non-crystalline In-Ga oxide of metal composition In:Ga = 1:5, In atom (bonded to 6 O; 3.57 Å from the defect) at interstitial H (charge -1; as H on metal; nearest metals Ga at 1.5 Å, Ga at 2.7 Å, Ga at 2.8 Å, Ga at 2.9 Å and Ga at 3.1 Å) / r2SCAN meta-GGA (remark: such values missed their lab check, which had only other elements; a learned potential made the glass; usually not the lowest form at this charge) / ¹¹⁵In NQCC (C_Q) 278 MHz / EFG asymmetry parameter η 0.70
trigonal tellurium (P3_121, No. 152), Cu_i / HSE06 + a hydrogenic model with r²SCAN's band mass (remark: an unsure finite-size correction; a lower state may be missing; spin-orbit coupling matters here, and is left out; less sure for a partly filled d or f shell; this method missed its lab check) / transition level ε(+1/0) measured from the VBM 0.61 eV